Calculated properties

Within GW (G0W0@r²SCAN), Pb3Po2Se (P-3m1) (start: r²SCAN) is found to have a theoretical band gap of 0.75 eV. Within r²SCAN+rVV10, for the best-conducting or the mean polarisation, NbTe4 (P4/mcc) is found to have an energy of the lowest plasmon for the best-conducting or the mean polarisation of 0.84 eV. Tb3Rh4In (P4/mmm) was studied in a learned potential, Reuss's bound at 300 K, on a structure that the potential relaxed and DFT didn't, where its Reuss bulk modulus at 300 K by a learned potential equals 119.3 GPa. Within at 0 K, r²SCAN, NaCaIrH6 (F-43m) is found to have a largest clamped Pockels coefficient r of 3.80 pm/V, a clamped n³r in the best direction of 26.6 pm/V and a largest clamped n³r over the permittivity along the field of 3.26 pm/V. Within PBEsol, LiY2MgRh8 (P-4m2) is found to have a logarithmic mean energy of the phonons that couple of 13.3 meV, a London penetration depth without defects of 63 nm, a coherence length without defects of 31 nm, a spread of the superconducting gap over the Fermi surface of 20 % and a product of λ and the phonons' mean square energy of 213 meV². ThCr2Si2-type BaPd2As2 was studied in r2SCAN, where its density equals 7.80 g/cm³, its energy above competing phases equals 25 meV/atom, its cohesive energy equals 4.02 eV/atom and its states at Fermi level equals 0.42 per eV per atom. Zn2SiSe4 (I-4) was studied in perturbation theory for the dielectric response (r²SCAN), where its electronic permittivity behind the polarons equals 6.57. Th2Se4SCl (Pmm2) was studied in r²SCAN+rVV10, where its net moment equals 0.00 μB per atom. Within r²SCAN+rVV10, PbTe (P6_3/mmc) is found to have a density of 8.04 g/cm³, an energy above competing phases of 21 meV/atom and a cohesive energy of 3.25 eV/atom. Experiment gives PbTe (Fm-3m) a cohesive energy of 465 kJ/mol (heats of formation). Experiment gives PbTe (cubic, Fm-3m) a density of 8.2459 g/cm³. CsF3 (R-3m) was studied in DD-r²SCANH with spin-orbit coupling, where its excess of the least direct gap over the band gap by DD-r2SCANH equals 0.05 eV. Er2Si2O7 (C2/m) was studied in r2SCAN (remark: 4f moments left out), where its net moment equals 0.00 μB per atom. NiIr5 (P-6m2) was studied in r²SCAN+rVV10, from the Fermi surface, where its mean plasma frequency equals 7.26 eV.